First-principles data

r2SCAN meta-GGA gives orthorhombic Gd$_{4}$C$_{2}$Cl$_{5}$ (space group Immm) a formation energy per atom of -1.86 eV per atom.
r2SCAN+rVV10 predicts that CrB-type SrGe has a K$_{0}$ of 44 GPa.
r2SCAN meta-GGA predicts that Ag2InAlSe4 (space group I-4) has a net spin moment of 0.00 μ_B/atom.
r2SCAN meta-GGA gives a (100)-oriented eta-Mo$_{4}$O$_{11}$ surface an E$_{vac}$ − E$_{F}$ of 6.10 eV.